S substituted for Co at the Σ3 (112)[1-10] STGB in cubic fluorite-type CoSi2 (substitutional at a Co site 1.1 Å from the GB plane, one solute per 1.04 nm²) was studied in r2SCAN (remark: not checked against measurements), where its ΔE_seg from a substitutional site in bulk CoSi2 (negative = attractive) equals -0.54 eV.